We ran HSE06 on AlBa2LaO5 in I4/mcm, tetragonal and found that its calculated band gap is 4.61 eV.
We ran HSE06 on CS14 in R-3m, rhombohedral and found that its calculated band gap is 3.34 eV.
We ran r2SCANh on Ag12Hg5PdGe6S24 in P1 and found that its calculated band gap is 1.12 eV.
When Bi8InO48RhSc6Sr16 in P-1, triclinic is calculated with r2SCANh, the calculated band gap is 2.02 eV.
When F12H12KN3Sn4 in P1, triclinic is calculated with HSE06, the calculated band gap is 4.78 eV.
When Ba2CaO6Te in Fm-3m, cubic is calculated with G0W0 with spin-orbit coupling, the calculated band gap is 5.99 eV.
We ran r2SCAN+rVV10 on GeS8Ta4 in P6_3/mmc, hexagonal and found that its calculated band gap is 0.00 eV.
We ran HSE06+D3 on Br8Cl6H8N2S20ThW6 in P-1, triclinic and found that its calculated band gap is 3.04 eV.